Simulation summary

Task: estimate the PBE0-D3(BJ)/SMD//B3LYP-D4 result for the SiH2(OH)-SiH2SiH3 + HO2⁻ reaction in water (Si–Si bond oxidation, silicon cluster model) (stepwise oxidation mechanism, 3 additional explicit waters, etchant concentration 1 mol/L) (remark: this method missed its lab check; the change with temperature is unreliable).
Answer: log10 of the per-bond transition state theory rate in s⁻¹ at 80 °C in 1 M etchant 8.1

Q: What does r2SCAN-D4/SMD//B3LYP-D4 give for the aqueous cleavage of the Ga-O bond of Ga(OH)2(H2O)-OSn(OH)3 (a cluster model of an oxide of In, Ga, Zn or Sn, such as IGZO or ITO) by acid hydrolysis with H3O⁺ (hydrolytic pathway, 1 M etchant, 3 added explicit waters) (remark: this method missed its lab check; the change with temperature is unreliable; the metal has fewer neighbors than in many solids, so may react far more easily than its film; the metal may hold too few waters; ωB97M-V's barriers on metals are below measured ones; forms with a further bridge, which can be much lower, were left out)?
A: The log10 of the per-bond transition state theory rate in s⁻¹ at 80 °C in 1 M etchant is 5.6 and the log10 of the per-bond transition state theory rate in s⁻¹ at 160 °C in 1 M etchant is 6.6.